Q: What does r²SCAN give for the (100) surface of Y5Sn4 (Cmce)?
A: The workfunction is 4.64 eV.